- amorphous SiO₂ with 4.1×10¹⁴ OH/cm², tetrakis(dimethylamido)hafnium adsorbed on a full inhibitor layer of dichlorodimethylsilane (bound by SiMe2Cl2 + H* → SiC2H6Cl* + HCl; 2.8 per nm²), less one molecule per cell,, 1.45 nm² cell: optB88-vdW//r2SCAN+rVV10 (remark: not checked against measurements; one patch of a glass that a learned potential made; the slab has a lower form) non-dissociative adsorption energy (negative if bound) -1.09 eV
- clean (0001) facet of Ru, H2O adsorbed on a full inhibitor layer of hexanethiol (bound by HexSH → C6H13S* + ½ H2; 5.7 per nm²), 1.57 nm² cell: RPBE//r2SCAN+rVV10 (remark: r2SCAN+rVV10 missed its lab check on layers' densities and losses) non-dissociative adsorption energy (negative if bound) 0.55 eV
- amorphous Si₃N₄ surface with 4.3 NH₂ nm⁻² and 4.3 NH nm⁻², tetrakis(dimethylamido)hafnium adsorbed on a full inhibitor layer of pivalic acid (bound by tBuCOOH + NH2* → C5H9O2* + NH3; 3.4 per nm²), 1.16 nm² cell: ωB97M-V//r2SCAN+rVV10 (remark: not checked against measurements; one patch of a glass that a learned potential made; the slab has a lower form) non-dissociative adsorption energy (negative if bound) -0.76 eV
- 4H-SiC(0001), with one OH on each top Si atom, MoOCl4 adsorbed, 0.98 nm² cell: HSE06-D3(BJ)//r2SCAN+rVV10 (remark: not checked against measurements; an electron probably moves on adsorption; its electronic state is in doubt; on the hexagonally stacked one of this polytype's two terraces) non-dissociative adsorption energy (negative if bound) -0.64 eV
- amorphous Al2O3 with 7.2 OH per nm², bis(ethylcyclopentadienyl)ruthenium adsorbed on a full inhibitor layer of ethanol (bound by EtOH + OH* → C2H5O* + H2O; 5.4 per nm²), 1.11 nm² cell: rev-vdW-DF2//r2SCAN+rVV10 (remark: not checked against measurements; one patch of a glass that a learned potential made; the slab has a lower form) non-dissociative adsorption energy (negative if bound) -0.66 eV
- pristine TiN(100), MoOF4 adsorbed on a full inhibitor layer of bis(dimethylamino)dimethylsilane (bound by SiMe2(NMe2)2 → SiC4H12N* + C2H6N*; 1.1 per nm²), 1.78 nm² cell: r2SCAN+rVV10 (remark: not checked against measurements; its electronic state is in doubt) non-dissociative adsorption energy (negative if bound) -5.00 eV
- clean (110) facet of W, tetrakis(dimethylamido)hafnium adsorbed on a full inhibitor layer of p-toluidine (bound by toluidine → C7H8N* + ½ H2; 2.0 per nm²), 1.48 nm² cell: r2SCAN+rVV10 (remark: not checked against measurements) non-dissociative adsorption energy (negative if bound) -0.98 eV
- amorphous HfO₂ with 6.7×10¹⁴ OH/cm², tetrakis(dimethylamido)hafnium adsorbed on a full inhibitor layer of trichloro(propyl)silane (bound by Si(nPr)Cl3 + H* → SiC3H7Cl2* + HCl; 2.5 per nm²), 1.19 nm² cell: HSE06-D3(BJ)//r2SCAN+rVV10 (remark: not checked against measurements; one patch of a glass that a learned potential made) non-dissociative adsorption energy (negative if bound) -0.94 eV
- bare Pt(111), tricarbonyl(trimethylenemethane)ruthenium adsorbed on a full inhibitor layer of ethanol (bound by EtOH → C2H5O* + ½ H2; 4.2 per nm²), less one molecule per cell,, 1.67 nm² cell: rev-vdW-DF2//r2SCAN+rVV10 (remark: not checked against measurements) non-dissociative adsorption energy (negative if bound) -0.56 eV
- bare Cu(111), H2 adsorbed on a full inhibitor layer of ethanethiol (bound by EtSH → C2H5S* + ½ H2; 6.1 per nm²), 1.48 nm² cell: optB88-vdW//r2SCAN+rVV10 (remark: r2SCAN+rVV10 missed its lab check on layers' densities and losses) non-dissociative adsorption energy (negative if bound) -0.05 eV
- Ge(100)-p(2×2) (bare surface, buckled dimers), AsH3 adsorbed, 1.28 nm² cell: HSE06-D3(BJ)//r2SCAN+rVV10 (remark: not checked against measurements) non-dissociative adsorption energy (negative if bound) -0.97 eV
- OH-terminated a-WO₃ (4.1 OH/nm²) as a model for tungsten native oxide, 3-hexyne adsorbed, 1.46 nm² cell: ωB97M-V//r2SCAN+rVV10 (remark: not checked against measurements; one patch of a glass that a learned potential made) non-dissociative adsorption energy (negative if bound) -0.90 eV
- amorphous TiO₂ with 4.1×10¹⁴ OH/cm², tetrakis(dimethylamido)hafnium adsorbed on a full inhibitor layer of pyridine (bound by pyridine + H* → C5H6N*; 1.4 per nm²), 1.46 nm² cell: optB88-vdW//r2SCAN+rVV10 (remark: not checked against measurements; one patch of a glass that a learned potential made; the reference layer relaxed to a lower form) non-dissociative adsorption energy (negative if bound) -1.90 eV
- bare TiSi₂(001) in the C54 phase, bis(acetylacetonato)dioxomolybdenum adsorbed, 1.57 nm² cell: rev-vdW-DF2//r2SCAN+rVV10 (remark: not checked against measurements; includes a rearrangement of the surface; the slab has a lower form) non-dissociative adsorption energy (negative if bound) -4.19 eV
- clean (110) facet of Mo, tricarbonyl(cycloheptatriene)molybdenum adsorbed on a full inhibitor layer of 3-hexyne (bound by hexyne → C6H9* + ½ H2; 3.3 per nm²), 1.54 nm² cell: r2SCAN+rVV10 (remark: not checked against measurements) non-dissociative adsorption energy (negative if bound) -0.69 eV
- m-ZrO₂(1̄11) hydroxylated with 4.5 bridging OH nm⁻², bis(ethylcyclopentadienyl)ruthenium adsorbed on a full inhibitor layer of ethanol (bound by EtOH + OH* → C2H5O* + H2O; 4.5 per nm²), less one molecule per cell,, 1.33 nm² cell: r2SCAN+rVV10 (remark: not checked against measurements) non-dissociative adsorption energy (negative if bound) -0.91 eV
- clean (0001) facet of Co, tetrakis(dimethylamido)hafnium adsorbed on a full inhibitor layer of acetic acid (bound by AcOH → C2H3O2* + ½ H2; 6.8 per nm²), less one molecule per cell,, 1.47 nm² cell: rev-vdW-DF2//r2SCAN+rVV10 (remark: not checked against measurements; the inhibitors move aside, over an unknown barrier) non-dissociative adsorption energy (negative if bound) -0.73 eV
- wurtzite CoO(0001) with 5.7 bridging OH per nm² (a model of cobalt's native oxide), (cyclopentadienyl)trimethoxohafnium adsorbed, 1.40 nm² cell: HSE06-D3(BJ)//r2SCAN+rVV10 (remark: not checked against measurements; includes a rearrangement of the surface) non-dissociative adsorption energy (negative if bound) -2.04 eV